| compound | symmetry | case | method | remark | result |
|---|---|---|---|---|---|
| TiSe2 | Pbcn | - | DFT (PBEsol) | - | density of states within about 0.4 eV of the Fermi energy 0.413 states/eV per atom |
| orthorhombic SrCaFe₄As₄ | #65 | - | DFT (PBEsol) | - | density of states within about 0.4 eV of the Fermi energy 0.665 states/eV per atom; modulus of rigidity (Hill average) 59.78 GPa; Young's modulus (Voigt–Reuss–Hill average) 146.8 GPa; maximum phonon frequency at Γ (simulation cell) 329.2 cm^-1; ΔE_mix vs. I4/mmm SrFe₂As₂ and I4/mmm CaFe₂As₂ 9.311 meV/atom; polycrystalline Poisson's ratio ν (Hill average) 0.228 |
| cubic RuOs₃Si₄ | #229 | - | DFT-LDA | - | density of states within about 0.4 eV of the Fermi energy 0.153 states/eV per atom; ΔE_mix vs. Pm-3m OsSi and Pm-3m RuSi 1.846 meV/atom |
| hexagonal niobium diboride | - | - | DFT (PBE) | - | density of states within about 0.4 eV of the Fermi energy 0.340 states/eV per atom |
| tetragonal Ru₂AlSi | #123 | 1/1 superlattice | optB86b-vdW | doubtful | density of states within about 0.4 eV of the Fermi energy 0.413 states/eV per atom |
| cubic Lu₃TiH₈ | #221 | - | DFT (PBEsol) | - | density of states within about 0.4 eV of the Fermi energy 0.222 states/eV per atom; modulus of rigidity (Hill average) 68.28 GPa; Young's modulus (Voigt–Reuss–Hill average) 169.1 GPa; maximum phonon frequency at Γ (simulation cell) 1256 cm^-1; polycrystalline Poisson's ratio ν (Hill average) 0.239; aggregate compressional wave velocity VP 4.796 km s⁻¹ |
| trigonal diniobium carbide | #164 | - | DFT-LDA | - | density of states within about 0.4 eV of the Fermi energy 0.513 states/eV per atom |
| cubic VCr | #221 | - | DFT-LDA | - | density of states within about 0.4 eV of the Fermi energy 0.844 states/eV per atom |
| θ-Al₂Cu | #140 | - | DFT-LDA | - | density of states within about 0.4 eV of the Fermi energy 0.329 states/eV per atom |
| B1 hafnium carbide | - | - | rev-vdW-DF2 | - | density of states within about 0.4 eV of the Fermi energy 0.140 states/eV per atom |
| cubic IrRh₃ | #221 | - | DFT (r2SCAN) | - | density of states within about 0.4 eV of the Fermi energy 1.240 states/eV per atom; mixing enthalpy (reference states: Ir and Rh, both in space group Fm-3m) -11.47 meV/atom |
| cubic Mg₄NiAg₃Sb₄ | #215 | - | DFT (PBEsol) | - | density of states within about 0.4 eV of the Fermi energy 0.239 states/eV per atom; maximum phonon frequency at Γ (simulation cell) 220.8 cm^-1 |